Simulation summary

r2SCAN+rVV10 predicts that tetragonal WSi2 [I4/mmm] has a r2SCAN+rVV10 work of adhesion to GaN(10−10) of 2.93 J m⁻², an interface energy γ_int on GaN(10−10) from r²SCAN+rVV10 of 2.13 J m⁻² and a r2SCAN+rVV10 wetting ratio with GaN(10−10) of 0.49.

r2SCAN+rVV10 gives In5Zn2Zr4 [P2/m] a r2SCAN+rVV10 work of adhesion to GaN(10−10) of 2.30 J m⁻² and a r2SCAN+rVV10 wetting ratio with GaN(10−10) of 0.73.